Computed values

1. VN (#187), H hopping between interstitial positions: PBEsol on rescaled r2SCAN geometries (remark: not checked against measurements) migration barrier for diffusion along [001] (without zero-point energy) 0.78 eV, migration barrier for diffusion along [001] (with zero-point energy from r2SCAN) 0.68 eV
2. TaN (#187), H hopping between interstitial positions: r2SCAN+rVV10 on rescaled r2SCAN geometries (remark: not checked against measurements) migration barrier for diffusion along [001] (without zero-point energy) 1.79 eV, migration barrier for diffusion along [001] (with zero-point energy from r2SCAN) 1.68 eV
3. Pd$_2$Si (#189), F hopping between interstitial positions: DFT (r2SCAN) (remark: not checked against measurements) migration barrier for diffusion along [001] (without zero-point energy) 1.36 eV, migration barrier for diffusion along [001] (with zero-point energy) 1.36 eV
4. Ru (P63/mmc), O migration by the interstitial mechanism: r2SCAN+rVV10 on rescaled r2SCAN geometries (remark: the same calculation in r2SCAN missed its lab check on diffusivities; reaching this path from the most stable site may cost more) migration barrier for diffusion along [001] (without zero-point energy) 1.14 eV, migration barrier for diffusion along [001] (with zero-point energy from r2SCAN) 1.11 eV
5. Re (#194), H hopping between interstitial positions: r2SCAN+rVV10 on rescaled r2SCAN geometries (remark: the same calculation in r2SCAN missed its lab check on activation energies) migration barrier for diffusion along [001] (without zero-point energy) 0.47 eV, migration barrier for diffusion along [001] (with zero-point energy from r2SCAN) 0.55 eV
6. IrO$_2$ (#136), H hopping between interstitial positions: DFT (r2SCAN) (remark: not checked against measurements) migration barrier for diffusion along [001] (without zero-point energy) 0.94 eV, migration barrier for diffusion along [001] (with zero-point energy) 0.79 eV